Computed values

W2MoSi6 in Fmmm by PET-OMat-S (machine-learned potential) => softest optical mode frequency at q = 0 (negative if unstable) 137.6 cm⁻¹
pyrite-type ruthenium disulphide in Pa-3, v_Ru⁰, 24-atom simulation cell, Ru-rich chemical potentials by PBEsol => defect formation enthalpy ΔHf 3.70 eV
antimony(III) sulfide in C2/m, sheet, 2 ML by RPBE+D3(BJ) => ionization potential (IP) 5.68 eV
InAlO3(10-10) slab in P63/mmc, thickness t = 11.3 Å by HSE06@PBE => calculated minimum vertical band gap 3.051 eV
ordered CdS0.6Se0.2Te0.2 in R3m by PBEsol => lattice parameter a 4.249 Å, c lattice constant 52.28 Å, volumetric mass density 5.270 g/cc, ⟨dNN⟩ 2.572 Å, shortest nearest-neighbor distance 2.525 Å
aluminum diboride in P6/mmm by PBE => density of states within about 0.2 eV of the Fermi energy 0.124 states/eV per atom
iron sulfarsenide(010) slab in P21/c, thickness t = 14.0 Å by r2SCAN (remark: doubtful) => calculated minimum vertical band gap 0.369 eV; vs expt.: bulk FeAsS (P21/c): band gap = 0.78 eV
Ga2AlSb3(010) slab in Imm2, thickness t = 13.0 Å by PBEsol => ⟨dNN⟩ 2.641 Å, film thickness t from the outermost nuclear positions 11.42 Å, shortest nearest-neighbor distance 2.625 Å
In3NPAs(010) slab in Cm, thickness t = 8.1 Å by r2SCAN => CBM depth below vacuum 4.24 eV
Au3In(100) slab in Pmmn, thickness t = 9.4 Å by WC => density of states within about 0.2 eV of the Fermi energy 0.401 states/eV per atom
Ca3Hg3AsP2 in P-6 by PBEsol (remark: doubtful: the cell and its end members may not have kept one structure) => formation energy referenced to the P-62m phases of CaHgAs and CaHgP 0.927 meV/atom
InGaS3(11-20) slab in R3c, thickness t = 9.5 Å by optB88-vdW => CBM depth below vacuum 5.67 eV